transition-state theory on rev-vdW-DF2//r2SCAN+rVV10 predicts that dicarbonyl(methylcyclopentadienyl)(nitrosyl)molybdenum adsorbed on a full inhibitor layer of (dimethylamino)trimethylsilane (bound by SiMe3(NMe2) + H* → SiC3H9* + C2H7N; 2.7 per nm²) on a-Al2O3 slab with 7.2 surface OH per nm² (A = 1.11 nm², P = 10 Pa) (remark: not checked against measurements; one patch of a glass that a learned potential made; the slab has a lower form; with estimated vibrations) has a log10 of the equilibrium fractional coverage by the intact molecule, ignoring reactions (250 °C) of -8.6.